La₄TeSe₂S₅ (P1, triclinic) / PBEsol / energy of mixing ΔE_mix (reference states: La₄Se₃S₅ and La₄Te₃S₅, both in space group P1): 34.13 meV atom⁻¹